Calculated properties

Compound & Symmetry & Case & Theory & Mean distance to the nearest neighbour [Å] & Distance between the film's outermost nuclei [Å] & Shortest distance between two atoms [Å] \\
\hline
PbSn4Se5 & I4/mmm & (110) surface, 9.0 Å film & GGA-PBEsol & 2.907 & 5.989 & 2.867 \\
(11-20)-oriented BaHfO2 surface & R3m, no. 160 & 7.3 Å film & GGA-PBEsol & 2.110 & 6.388 & 1.910 \\
(11-20)-oriented La2Ni2I surface & P-6m2, no. 187 & 6.1 Å film & GGA-PBEsol & 2.750 & 4.225 & 2.300 \\
(11-20)-oriented CdZn4Se5 surface & R3m, no. 160 & 4.1 Å film & GGA-PBE & 2.421 & 2.816 & 2.395 \\